DFT results

With DFT-LDA, we obtain for MnNiZn6 (I4/mmm, No. 139) (pressurized to 12 GPa) a density of electronic states g(E) within roughly 0.4 eV on either side of the Fermi level of 0.392 states/eV per atom and a largest atomic spin magnetic moment of 1.965 μB.

With r²SCAN, we obtain for NbVInC (P-3m1, No. 164) a cell volume per atom of 14.6 Å3/atom.